* ordered InSb0.5As0.5 (P-4m2): PBEsol mixing enthalpy with respect to F-43m InSb and F-43m InAs 21.21 meV per atom